Ba4RhCu (P2/m) by r2SCAN+rVV10 (remark: metallic, and in good metals electrons carry most of the heat) → Pugh's ratio B/G 2.13, speed of longitudinal sound waves 2.10 km/s, transverse acoustic velocity 1.13 km/s, mean sound velocity vm 1.26 km/s, Debye temperature 107 K, lower limit of lattice thermal conductivity 0.20 W/m-K
V₃Mn₅ (Cmmm) by r2SCAN → elastic constant C11 186 GPa, elastic constant C12 49.9 GPa, elastic constant C13 50.9 GPa, elastic constant C22 202 GPa, elastic constant C23 22.7 GPa, elastic constant C33 203 GPa
TiFeCo₂ (P4/mmm) by r2SCAN → ε2 at 3 eV excluding the intraband (Drude) term 24, ε2 at 5 eV excluding the intraband (Drude) term 6.8
La₃Fe₇Ga₂ (R3̄m) by r2SCAN → minimum Fe–Fe interatomic distance 2.51 angstrom, first-neighbor distance r(Fe–Ga) 2.54 angstrom, first-neighbor distance r(La–Fe) 3.08 angstrom, first-neighbor distance r(La–Ga) 3.09 angstrom